Computed values

Within r2SCAN molecular dynamics, one impact of a neutral 25 eV Ar atom on Si(111), with one Cl on each top Si atom (incident along the normal, on a line that passes 1.72 Å from Cl 2.1 Å above the top and 1.72 Å from Si at the top, slab at 0 K) (remark: not checked against measurements; one trajectory, not a mean) is found to have a kinetic energy E$_{k}$ of Ar after scattering from the surface of 2.56 eV, an Ar energy retention on reflection of 10.2 %, an Ar reflection angle (from the surface normal) of 8 ° and a total scattering angle of reflected Ar with respect to the incident beam direction of 172 °.
Within r2SCAN molecular dynamics, one impact of a neutral 50 eV Ar atom on monoclinic-phase HfO$_{2}$($\bar{1}$11) without adsorbates (incident at 30° from the normal, on a line that passes 0.55 Å from Hf 1.2 Å below the top and 1.68 Å from O 0.6 Å below the top, slab at 0 K) (remark: not checked against measurements; one trajectory, not a mean) is found to have a kinetic energy E$_{k}$ of Ar after scattering from the surface of 23.87 eV, an Ar energy retention on reflection of 47.7 %, an Ar reflection angle (from the surface normal) of 34 ° and a total scattering angle of reflected Ar with respect to the incident beam direction of 126 °.